Computed values

CsMnBiCl6 (No. 149), (11-20) face, 3.4 Å film by AM05 (remark: doubtful: it includes the strain energy of another functional's geometry) -> surface formation energy 0.15 J m⁻²
Ta5Mo2 (R-3m), (0001) surface, 19.5 Å film by r²SCAN -> surface formation energy 3.47 J m⁻²
BaVNiAs2 (No. 119), (100) face, 5.9 Å film by MACE-MPA-0 (machine-learned potential) -> surface formation energy 1.00 J m⁻²
BeCdO2 (No. 122), (110) face, 6.5 Å film by optB86b-vdW (remark: doubtful: it includes the strain energy of another functional's geometry) -> surface formation energy 1.19 J m⁻²
Mg4YPt2 (No. 136), (001) face, 6.7 Å film by vdW-DF (remark: doubtful: it includes the strain energy of another functional's geometry) -> surface formation energy 1.15 J m⁻²
Ca2Ni2GaC (No. 71), (100) face, 4.0 Å film by MACE-MPA-0 (machine-learned potential) -> surface formation energy 1.04 J m⁻²
MgPb2SSe2 (No. 156), (11-20) face, 4.1 Å film by r2SCAN+rVV10+SOC (remark: doubtful: it includes the strain energy of another functional's geometry) -> surface formation energy 0.31 J m⁻²
IrPt (No. 166), (10-11) face, 7.1 Å film by GGA-PBEsol -> surface formation energy 2.45 J m⁻²